DFT results

With revTPSS, we obtain for CoIrPt8 (space group P4/m) a net spin moment of 0.36 μ_B/atom.
Calculations on RhZnF<sub>6</sub> (space group R-3) (biaxially strained by +2.4% in the (0001) plane) with DFT-HSE06 yield a net spin moment of 0.12 μ_B/atom.